Formula & Symmetry & Case & Functional & Remark & Result \\
\hline
orthorhombic BaO₃Zn₂ & Immm & Al dopant on a Zn site (Al_Zn) & HSE06 & - & (+/0) donor level above the valence band 3.15 eV; donor ionization energy (+/0) 0.00 eV \\
2H-Se₂W & - & antisite W on the Se sublattice (W_Se), in the growth that favours it most & r2SCAN+rVV10 with HSE06 band edges & further charges may be stable & midgap formation energy 5.21 eV \\